First-principles data

- HgSi32C32 (P-3m1): r2SCAN cell volume per atom 10.6 A^3/atom
- NiKO2 (P2_12_12_1): r2SCAN+U enthalpy of formation -1.20 eV/atom